With DLPNO-CCSD(T)/CBS//B3LYP-D4 plus ωB97M-V/SMD solvation with no outer waters, we obtain for Cl⁻ coordination to aqueous [IrCl(H₂O)₅]²⁺ forming [IrCl₂(H₂O)₄]⁺ and releasing H₂O (remark: the same calculation in ωB97M-V/SMD missed its lab check; the method's mean absolute error on like measurements is 9.5 log units; a structure keeps a stray imaginary mode) a log K for binding at 25 °C of 13.7.

With LC-ωPBE-D3(BJ)/SMD//B3LYP-D4 with no outer waters, we obtain for the formation of [Ga(C₃H₄N₂)(H₂O)₅]³⁺ from [Ga(H₂O)₆]³⁺ and C₃H₄N₂ in water with loss of H₂O (ligand, in any protonation state: pyrazole) (remark: the same calculation in ωB97M-V/SMD missed its lab check; the method's mean absolute error on like measurements is 8.8 log units) a log K for binding at 25 °C of 4.5.

Calculations on the complexation reaction [Ga(H₂O)₆]³⁺ + C₂H₇NO = [Ga(C₂H₇NO)(H₂O)₄]³⁺ + 2 H₂O in water (ligand, in any protonation state: ethanolamine) with PBE0-D3(BJ)/SMD//B3LYP-D4 with 12 explicit outer waters (remark: the same calculation in ωB97M-V/SMD missed its lab check; the method's mean absolute error on like measurements is 2.2 log units) yield a log K for binding at 25 °C of 7.9.

With PBE0-D3(BJ)/SMD//B3LYP-D4 with no outer waters, we obtain for the formation of [In(NH₃)₃(H₂O)₃]³⁺ from [In(NH₃)₂(H₂O)₄]³⁺ and NH₃ in water with loss of H₂O (remark: the same calculation in ωB97M-V/SMD missed its lab check; the method's mean absolute error on like measurements is 8.8 log units) a log K for binding at 25 °C of 7.7.

Calculations on the solution-phase equilibrium C₂H₄NO₂⁻ + [Ni(H₂O)₆]²⁺ ⇌ [Ni(C₂H₄NO₂)(H₂O)₄]⁺ + 2 H₂O (solvent: water) (ligand, in any protonation state: acetohydroxamate) with r2SCAN-D4/SMD//B3LYP-D4 with no outer waters (remark: the same calculation in ωB97M-V/SMD missed its lab check; the method's mean absolute error on like measurements is 8.8 log units; a structure keeps a stray imaginary mode) yield a log K for binding at 25 °C of 17.8.

With ωB97M-V/SMD//B3LYP-D4 with 12 explicit outer waters, we obtain for the aqueous equilibrium [Cd(H2O)7]²⁺ + C2O4²⁻ ⇌ [Cd(C2O4)(H2O)4] + 3 H2O (ligand, in any protonation state: oxalate) (remark: this method missed its lab check; the method's mean absolute error on like measurements is 1.8 log units) a log K for binding at 25 °C of 5.4 and a standard-state reaction Gibbs free energy (25 °C) of -30.6 kJ/mol.

Calculations on the formation of [Ga(C₃H₅O₃)(H₂O)₄]²⁺ and 2 H₂O from [Ga(H₂O)₆]³⁺ and C₃H₅O₃⁻ in aqueous solution (ligand, in any protonation state: L-lactate) with ωB97M-V/SMD//B3LYP-D4 with 12 explicit outer waters plus a DLPNO-CCSD(T) correction found without them (remark: the same calculation in ωB97M-V/SMD missed its lab check; the method's mean absolute error on like measurements is 2.3 log units) yield a log K for binding at 25 °C of 8.7.

With PBE0-D3(BJ)/SMD//B3LYP-D4 with 12 explicit outer waters, we obtain for the aqueous equilibrium [Co(HO2)(H2O)5]⁺ + HO2⁻ ⇌ [Co(HO2)2(H2O)3] + 2 H2O (ligand, in any protonation state: peroxide) (remark: the same calculation in ωB97M-V/SMD missed its lab check; the method's mean absolute error on like measurements is 2.2 log units) a log K for binding at 25 °C of 1.7.

With r2SCAN-D4/SMD//B3LYP-D4 with no outer waters, we obtain for the reaction of [Ce(H₂O)₈]³⁺ with H₃SiO₄⁻ in water to give [Ce(H₃SiO₄)(H₂O)₇]²⁺ and H₂O (ligand, in any protonation state: silicate) (remark: the same calculation in ωB97M-V/SMD missed its lab check; the method's mean absolute error on like measurements is 8.8 log units; Ce's f orbital was held fixed, which can move it by several kJ/mol) a log K for binding at 25 °C of 12.7.

Calculations on the aqueous equilibrium [Al(C2O4)(H2O)4]⁺ + C2O4²⁻ ⇌ [Al(C2O4)2(H2O)2]⁻ + 2 H2O (ligand, in any protonation state: oxalate) with r2SCAN-D4/SMD//B3LYP-D4 with 12 explicit outer waters (remark: the same calculation in ωB97M-V/SMD missed its lab check; the method's mean absolute error on like measurements is 1.9 log units) yield a log K for binding at 25 °C of 3.2.

Calculations on the formation of [Mn(C₃H₄N₂)(OH)(H₂O)₄]⁺ from [Mn(H₂O)₆]²⁺ and C₃H₃N₂⁻ with release of H₂O in aqueous solution (ligand, in any protonation state: imidazole) with PBE0-D3(BJ)/SMD//B3LYP-D4 with no outer waters (remark: the same calculation in ωB97M-V/SMD missed its lab check; the method's mean absolute error on like measurements is 8.8 log units) yield a log K for binding at 25 °C of 9.4.

Calculations on the reaction of [Ba(H₂O)₉]²⁺ with C₆H₄O₂²⁻ in water to give [Ba(C₆H₄O₂)(H₂O)₈] and H₂O (ligand, in any protonation state: catecholate) with r2SCAN-D4/SMD//B3LYP-D4 with no outer waters (remark: the same calculation in ωB97M-V/SMD missed its lab check; the method's mean absolute error on like measurements is 8.8 log units) yield a log K for binding at 25 °C of 12.9.

Calculations on [Co(H₂O)₆]²⁺ + C₂H₇NO = [Co(C₂H₇NO)(H₂O)₄]²⁺ + 2 H₂O (aqueous) (ligand, in any protonation state: ethanolamine) with r2SCAN-D4/SMD//B3LYP-D4 with no outer waters (remark: the same calculation in ωB97M-V/SMD missed its lab check; the method's mean absolute error on like measurements is 8.8 log units) yield a log K for binding at 25 °C of 6.6.

Calculations on ligand substitution in water (C₄H₄O₆²⁻ + [Sc(H₂O)₇]³⁺ ⇌ [Sc(C₄H₄O₆)(H₂O)₄]⁺ + 3 H₂O) (ligand, in any protonation state: L-tartrate) with LC-ωPBE-D3(BJ)/SMD//B3LYP-D4 with no outer waters (remark: the same calculation in ωB97M-V/SMD missed its lab check; the method's mean absolute error on like measurements is 8.8 log units) yield a log K for binding at 25 °C of 19.7.

Calculations on the formation of [Ru(HO₂)₂(H₂O)₄]⁺ from [Ru(HO₂)(H₂O)₅]²⁺ and HO₂⁻ with release of H₂O in aqueous solution (ligand, in any protonation state: peroxide) with ωB97M-V/SMD//B3LYP-D4 with no outer waters (remark: this method missed its lab check; the method's mean absolute error on like measurements is 8.1 log units) yield a log K for binding at 25 °C of 21.9 and a standard-state reaction Gibbs free energy (25 °C) of -124.9 kJ/mol.

With LC-ωPBE-D3(BJ)/SMD//B3LYP-D4 with no outer waters, we obtain for the complexation equilibrium [Co(C₆H₄O₂)(H₂O)₄](aq) + C₆H₄O₂²⁻(aq) ⇌ [Co(C₆H₄O₂)₂]²⁻(aq) + 4 H₂O (ligand, in any protonation state: catecholate) (remark: the same calculation in ωB97M-V/SMD missed its lab check; the method's mean absolute error on like measurements is 8.8 log units) a log K for binding at 25 °C of 24.2.